DFT results

Calculations on a neutral Ni-on-Si antisite (next to 8 Co and 2 Ni) in Co3NiSi2 in Pmn21 (24-atom cell) with r²SCAN yield an average outward breathing displacement of the defect's nearest neighbours of 0.010 Å and a maximum change in position of a host atom of 0.061 Å. With r²SCAN+D3(BJ), we obtain for a neutral sulfur vacancy in monoclinic Zr5S2Se8 in C2/m (calculated in a cell of 30 atoms) an average outward breathing displacement of the defect's nearest neighbours of 0.366 Å and a maximum change in position of a host atom of 0.389 Å. With HSE, we obtain for a neutral Al-on-In antisite (site 2 of 3) in In2AlP3 in C222 (48-atom cell) an average outward breathing displacement of the defect's nearest neighbours of -0.143 Å and a maximum change in position of a host atom of 0.144 Å. Calculations on a neutral palladium vacancy (site 1 of 3) in tetragonal Ba2MgPd4Sb3 in P-4m2 (calculated in a cell of 40 atoms) with r²SCAN yield an average outward breathing displacement of the defect's nearest neighbours of 0.051 Å and a maximum change in position of a host atom of 0.085 Å. Calculations on neutral boron on the gallium site in hexagonal Mo2GaB in P63/mmc (calculated in a cell of 32 atoms) with r²SCAN yield an average outward breathing displacement of the defect's nearest neighbours of -0.146 Å and a maximum change in position of a host atom of 0.153 Å. Calculations on a neutral oxygen vacancy (site 1 of 3) in rhombohedral InScO3 in R3m (calculated in a cell of 35 atoms) with r²SCAN yield an average outward breathing displacement of the defect's nearest neighbours of -0.015 Å and a maximum change in position of a host atom of 0.033 Å. With r²SCAN+D3(BJ), we obtain for a neutral sulfur vacancy (site 3 of 7) in trigonal Mo4S7Te in P3m1 (calculated in a cell of 36 atoms) an average outward breathing displacement of the defect's nearest neighbours of 0.005 Å and a maximum change in position of a host atom of 0.099 Å. With GGA-PBEsol, we obtain for a neutral carbon vacancy (next to 4 Mo, 1 Ta and 1 W) in monoclinic TaW2Mo3C3 in Cm (calculated in a cell of 27 atoms) an average outward breathing displacement of the defect's nearest neighbours of -0.026 Å and a maximum change in position of a host atom of 0.051 Å. Calculations on neutral chromium on the copper site in rhombohedral Cu2Cr3SbSe8 in R-3m (calculated in a cell of 28 atoms) with GGA-PBEsol yield an average outward breathing displacement of the defect's nearest neighbours of 0.018 Å and a maximum change in position of a host atom of 0.088 Å. Calculations on a neutral gold vacancy (next to 6 Bi and 2 Rh) in monoclinic RhAu2Bi4 in C2/m (calculated in a cell of 28 atoms) with r²SCAN yield an average outward breathing displacement of the defect's nearest neighbours of -0.196 Å and a maximum change in position of a host atom of 0.766 Å. Calculations on a neutral platinum vacancy (site 2 of 3) in rhombohedral Pt5Cu3 in R-3m (calculated in a cell of 32 atoms) with r²SCAN yield an average outward breathing displacement of the defect's nearest neighbours of -0.046 Å and a maximum change in position of a host atom of 0.058 Å. With GGA-PBEsol, we obtain for a neutral sulfur vacancy in orthorhombic Cd4SSeTe2 in Pmm2 (calculated in a cell of 32 atoms) an average outward breathing displacement of the defect's nearest neighbours of -0.201 Å and a maximum change in position of a host atom of 0.848 Å.